Simulation summary

HSE06@PBE predicts that a neutral V_Cl center in Ca2AsCl (space group P3m1, #156) (36-atom cell) has a calculated widest DOS gap near the Fermi level EF of 0.814 eV and a calculated E_LUMO − E_HOMO of 0.680 eV.